Computed values

- Sr-Ag-Al compound SrAgAl [Pnma, No. 62]: DFT-r2SCAN unscreened plasma energy of free electrons 3.07 eV, least unscreened plasma energy over polarisations 2.78 eV, lowest plasmon 9.30 eV, plasmonic quality −ε1/ε2 at 633 nm 0.23, sunlight absorbed by an opaque piece 37 %, daylight through a 10 nm film 23 %
- AsLaNZn [P6$_{3}$mc, No. 186]: DFT-r2SCAN absorption of a small sphere in water (400 to 700 nm) 16 μm²/μm³, absorption of a small sphere in water (700 to 1350 nm) 11 μm²/μm³